* tin disulfide, sheet: DFT-PBEsol hole effective mass mh* harmonically averaged over directions 0.833 m0
* ZnLa2O4 (I4/mmm), +3.38% shear strain between [110] and [001]: DFT-PBE hole effective mass mh* harmonically averaged over directions 0.678 m0
* Mg₃Cd₄HgSe₈ (Pm), -1% biaxial strain in the (010) plane: revPBE+D3 hole effective mass mh* harmonically averaged over directions 0.355 m0, energy relative to the unstrained structure 0.431 meV per atom, average in-plane stress (tensile positive) -0.365 GPa
* B-Ta2O5 (C2/c), -1.2% biaxial strain in the (001) plane: DFT-PBEsol (remark: doubtful) hole effective mass mh* harmonically averaged over directions 3.368 m0
* GeSi₂N₄ (Pm), -1% biaxial strain in the (100) plane: DFT-PBEsol hole effective mass mh* harmonically averaged over directions 1.184 m0, energy relative to the unstrained structure 2.844 meV per atom, average in-plane stress (tensile positive) -4.194 GPa
* GeHf₂N₄ (P2₁/m): DFT-PBE (remark: doubtful) hole effective mass mh* harmonically averaged over directions 1.352 m0
* InGa₄AlAs₆ (R3), on the lattice of InGa4AlP6: r2SCAN+D4 hole effective mass mh* harmonically averaged over directions 0.232 m0
* LaLuTaNbO₈ (P2), +2% biaxial strain in the (010) plane: AM05 hole effective mass mh* harmonically averaged over directions 1.899 m0
* BaSrZr2O6 (Pmm2), -0.75% biaxial strain in the (001) plane: DFT-PBE (remark: doubtful) hole effective mass mh* harmonically averaged over directions 1.450 m0
* Ga₃AlN₄ (P3m1), +0.5% biaxial strain in the (0001) plane: DFT-PBEsol hole effective mass mh* harmonically averaged over directions 0.490 m0
* Mo2S3Se (P3m1), -3% uniaxial strain along [0001]: GFN1-xTB (tight binding) (remark: doubtful: it relaxed to a cell whose proportions differ from the given one's by over 8%) hole effective mass mh* harmonically averaged over directions 1.033 m0, energy relative to the unstrained structure 4.821 meV per atom, applied uniaxial stress (σ > 0 for tension) -3.025 GPa
* SnGe4Te5 (Cm): DFT-PBE hole effective mass mh* harmonically averaged over directions 0.171 m0
* CdSnO2 (P4mm): rev-vdW-DF2 hole effective mass mh* harmonically averaged over directions 0.670 m0
* Mg₆ZnS₇ (R3̄m), -0.75% biaxial strain in the (0001) plane: DFT-PBE (remark: doubtful) hole effective mass mh* harmonically averaged over directions 1.026 m0
* Ba₄Hf₃ZrO₁₀S₂ (P4mm), +2% biaxial strain in the (001) plane: DFT-PBE hole effective mass mh* harmonically averaged over directions 0.620 m0, average in-plane stress (tensile positive) 5.888 GPa
* Cs₂TeCl₃Br₃ (R3m): DFT-PBE hole effective mass mh* harmonically averaged over directions 1.741 m0
* GaAlAs₂ (P3m1), at 0.5 GPa: PBE+D3(BJ) hole effective mass mh* harmonically averaged over directions 0.175 m0
* Li₂TaNbO₆ (R3): LAK hole effective mass mh* harmonically averaged over directions 2.362 m0
* W₄Se₅Te₃ (Cm): optB88-vdW hole effective mass mh* harmonically averaged over directions 0.934 m0
* Ge₂OF₅ (C2/m): DFT (LDA) (remark: doubtful) hole effective mass mh* harmonically averaged over directions 2.622 m0
* Ga6P4SbAs (Pm), -2.4% biaxial strain in the (001) plane: DFT-PBEsol hole effective mass mh* harmonically averaged over directions 0.174 m0, energy relative to the unstrained structure 14.56 meV per atom, average in-plane stress (tensile positive) -4.491 GPa
* HfZr4O10 (R-3m), at 20 GPa: DFT-PBE hole effective mass mh* harmonically averaged over directions 0.708 m0
* HfGeSi₂O₈ (P2/m): DFT-PBEsol hole effective mass mh* harmonically averaged over directions 1.496 m0
* SiC₃ (Imm2): GFN1-xTB (tight binding) hole effective mass mh* harmonically averaged over directions 1.047 m0